Simulation summary

Compound; Space group; Case; observed; Method; Remark; Result
Ag₃InTiSe₄; P4̄3m, no. 215; neutral missing Ag atom (V_Ag), 36-atom cell, chemical potentials of the pure elements; -; GGA-PBEsol; -; E_form 0.95 eV
CuSiO₃; Pmma, no. 51; Cr atom occupying a Cu lattice site (Cr_Cu), substitution level 1/6; -; r²SCAN; not the ground state; "cell spin magnetic moment 7 μB; highest spin magnetic moment among all atomic sites 2.505 μB"
RuCo₂CuAl₄; C2/m, no. 12; Ir atom occupying a Co lattice site (Ir_Co), substitution level 1/8; -; r²SCAN; -; "cell parameter a 5.609 angstrom; b lattice parameter 5.606 angstrom; unit-cell edge length c 6.879 angstrom; mean dopant-site bond length (CN = 8) 2.520 angstrom; relative variation of the volume per atom 1.330 %"
ordered Zr₂Ga₀.₅Al₀.₅; P4/mcc, no. 124; neutral missing Ga atom (V_Ga), 24-atom cell, chemical potentials of the pure elements; -; r2SCAN+SOC; -; E_form 2.71 eV
FeAl₆; Cmcm, no. 63; Ga atom occupying a Fe lattice site (Ga_Fe), substitution level 1/4; -; r2SCAN-L; doubtful: it includes the strain energy of another functional's geometry; ΔE_sub 2.88 eV
La₅AgZn₄; P4/mmm, no. 123; -; -; r²SCAN; -; average DOS within approximately ±0.2 eV of the Fermi level 1.018 states/eV per atom
MgCo₂P₂; I4/mmm, no. 139; Sr atom occupying a Mg lattice site (Sr_Mg), substitution level 1/5; -; r²SCAN; -; "average DOS within approximately ±0.4 eV of the Fermi level 0.387 states/eV per atom; spin polarization near the Fermi level 22.19 %; cell spin magnetic moment 6.05 μB; highest spin magnetic moment among all atomic sites 0.668 μB"
BaHfSn2O7; C2; -; -; SG4; -; electron effective mass 0.39 m₀
ZrRhSb; F-43m; -; -; GGA-PBEsol; -; "polycrystalline longitudinal sound velocity 5.330 km s⁻¹; isotropic aggregate V_S 2.830 km s⁻¹; Debye temperature from elastic wave velocities 344.8 K"
Cd2ZnS2Te; P3m1; -; -; GGA-PBEsol; -; formation energy from the elements -0.50 eV/atom
BaCa₂Mg₉; C2/m, no. 12; -; -; GGA-PBEsol; -; average DOS within approximately ±0.4 eV of the Fermi level 0.645 states/eV per atom
RbLiWO₄(100) surface; I4̄, no. 82; slab thickness = 14.4 Å; -; SG4; -; electron affinity (EA) 2.06 eV
chalcopyrite AgInSe₂; I4̄2d, no. 122; Nb atom occupying an In lattice site (Nb_In), substitution level 1/8; -; r2SCAN+rVV10; -; "cell spin magnetic moment 1.926 μB; highest spin magnetic moment among all atomic sites 1.249 μB"
CaLa₂Zn(110) surface; P4mm, no. 99; slab thickness = 7.7 Å; -; r2SCAN+SOC; -; average DOS within approximately ±0.2 eV of the Fermi level 1.091 states/eV per atom
RhCoZnAl(110) surface; F4̄3m, no. 216; slab thickness = 8.2 Å; -; PBEsol+DMFT; -; calculated energy band gap 0.00 eV
Cd₈SSeTe₆; R3m, no. 160; neutral missing Cd atom (V_Cd) (site 5 of 8), supercell size: 48 atoms; -; r²SCAN; -; "avg. 1NN radial relaxation around the defect (+ outward, − inward) -0.253 angstrom; greatest distance moved by any host atom 0.269 angstrom"
Al₂Se₃; I4₁md, no. 109; neutral missing Se atom (V_Se) (2-fold site), 30-site supercell, μ_Al at the Al-rich limit; -; HSE; doubtful: it includes the strain energy of another functional's geometry; E_form 1.79 eV
Sr4Ni4SbAs3N2; P1; -; -; GGA-PBEsol; -; formation energy from the elements -0.68 eV/atom
Hf₆FeAs₂; P6̄2m, no. 189; -; -; GGA-PBEsol; -; "average DOS within approximately ±0.4 eV of the Fermi level 0.785 states/eV per atom; G_Hill 82.45 GPa; polycrystalline Young's modulus (Hill) 208.4 GPa; C11 247.8 GPa; C12 107.0 GPa; C44 101.8 GPa"
LaZnPO(100) surface; P4/nmm, no. 129; slab thickness = 6.0 Å; bulk LaZnPO (P4/nmm): band gap = 1.5 eV (approximate); HSE; -; calculated energy band gap 1.34 eV
Al₅P₃AsSb; R3m, no. 160; Ge atom occupying a P lattice site (Ge_P) (site 2 of 3), substitution level 1/12; -; LDA; doubtful; calculated widest band gap in the vicinity of the Fermi level 0.395 eV
Sr₄Mn₃ReSi₄; I4̄2m, no. 121; -; -; r²SCAN; -; bulk modulus B 27 GPa
BaPd₂Al₉; P6/mmm, no. 191; neutral antisite Al on the Pd sublattice (Al_Pd), supercell size: 24 atoms; -; HSE; -; average DOS within approximately ±0.4 eV of the Fermi level 0.351 states/eV per atom
LiAlSi₂O₆; C222, no. 21; Hg atom occupying an Al lattice site (Hg_Al), substitution level 1/4; -; GGA-PBEsol; -; ΔE_sub 9.19 eV